DFT results

1. Sn-doped Σ3 (111)[1-10] symmetric tilt grain boundary of fcc Ir, most stable site, one solute atom per 0.77 nm²: r2SCAN minimum Sn-Ir distance from the solute 2.76 Å, net Bader charge of the Sn solute 1.18 e, Voronoi volume of the Sn solute 14.9 Å3